When the (010) surface of ZnWO4 [P21/c] (4.7 Å film) is calculated with HISS, the calculated E_g (direct) is 5.316 eV.
When a (112̄0)-oriented ordered In₀.₂Ga₀.₂Al₀.₆P surface [R3m, #160] (5.9-Å-thick slab) is calculated with PBEsol, the calculated E_g (direct) is 0.502 eV.
When ZrSnSe4 [Pmn21] is calculated with HSE06+D3(BJ) (remark: doubtful), the calculated E_g (direct) is 0.575 eV.
We ran HSE06 on a (112̄0)-oriented TiMo₂SiC₄ surface [P3m1, #156] (6.6-Å-thick slab) and found that its calculated E_g (direct) is 0.308 eV.
We ran BEEF-vdW on a (112̄0)-oriented CsLiZrF₆ surface [P312, #149] (5.5-Å-thick slab) and found that its calculated E_g (direct) is 6.559 eV.
When the (110) surface of B4CO4 [I-4] (4.0 Å film) is calculated with PBEsol, the calculated E_g (direct) is 3.965 eV.
When a (112̄0)-oriented HgSnS surface [P3m1, #156] (5.9-Å-thick slab) is calculated with HSE06, the calculated E_g (direct) is 1.794 eV.
When the (010) surface of AuAgBiSe3 [P21/m] (8.2 Å film) is calculated with HSE06, the calculated E_g (direct) is 1.428 eV.